Calculated properties

[DFT (LDA)] wurtzite-structure GaN with 4.17% of its cation sites occupied by B, (0001)-oriented film at 0% epitaxial strain, biaxial, one Ga46B2N48 special quasirandom structure, uniform switching through the hexagonal layered (h-BN-type) phase (remark: not checked against measurements): polarization switching barrier = 546.0 meV per formula unit, ΔE between final and initial polarization states, E_final − E_initial, with dopants kept on their original sites = 0.0 meV per formula unit
[B3LYP-D4/C-PCM with no outer waters] aqueous [Y(HO2)(OH)(H2O)5]⁺, distorted dodecahedral, singlet, ligand bound by 1 O and 1 OH, protonated at coordinated O; ligand, in any protonation state: peroxide: oxygen–hydrogen bond length for the most positive hydrogen = 0.971 Å, zero-point energy = 384.4 kJ mol⁻¹, coordination number of Y = 8
[r2SCAN molecular dynamics] bare (100) face of W, one impact of a neutral 8 eV He atom, incident along the normal, on a line that passes 1.86 Å from W at the top and 1.91 Å from W at the top, slab at 0 K (remark: not checked against measurements; one trajectory, not a mean): E_kin(reflected He) = 6.73 eV, percentage of initial kinetic energy retained by the reflected helium = 84.1 %, off-normal exit angle of the reflected He projectile = 12 °, scattering angle of reflected He relative to the incident direction = 168 °
[r2SCAN+rVV10] Si0.5Ge0.5(100)-(2×1), with one F on each dimer atom, etch step (*Ge)2(*SiF)GeF + HF(g) → (*Ge)(*SiF)GeF2 + *GeH (HF breaking the Ge-Ge back bond), 1.22 nm² cell (remark: one random arrangement of the alloy): zero-point vibrational energy correction to the barrier from the adsorbed state = -0.13 eV, ZPE correction to ETS (referenced to separated reactants) = -0.05 eV, zero-point energy correction to the pre-reaction adsorption energy = 0.07 eV, ZPVE correction to ΔE_rxn (product relative to separated reactants) = 0.00 eV
[DFT-r2SCAN] a-InGaZnO4 at a low density of 4.75 g/cm³, O atom (bonded to 2 Ga and 1 Zn at 1.82 to 1.99 Å), no defects, quench #3 (remark: such values missed their lab check; a learned potential made the glass): ¹⁷O QCC (C_Q) = 4.92 MHz, ηQ = 0.33
[ωB97M-V/SMD//B3LYP-D4] second transition structure along the aqueous reaction pathway for water-induced Si–O scission in SiO2 modeled as a Si(OH)3-OSiH3 cluster, no further explicit waters, etchant at 1 mol/L, associative path; at this point: Si-O breaks and H transfer: Wiberg bond index (WBI) for the Si-O bond to the departing group = 0.36, partial charge on the central Si from IAO population analysis = 1.91 e, q_IAO(leaving O) = -0.97 e
[r2SCAN+rVV10] H-covered Cu(100) at a coverage of 15.8 H atoms/nm², starting from the clean surface, periodic surface cell, 1.01 nm² in area (remark: a rebuilt layer, which a real surface needn't reach; this method missed its lab check on level shifts): work function = 4.77 eV, change in surface work function compared with the surface before modification = 0.18 eV
[DFT-r2SCAN] monoclinic HfO2, Hg at the Hf position (HgHf), total spin moment of 0 μB in the +2 charge state and 1 μB in the +1 charge state (remark: such energies were too low in their lab check): vertical emission energy for recombination of a conduction band electron with the defect in charge state +2 = 3.22 eV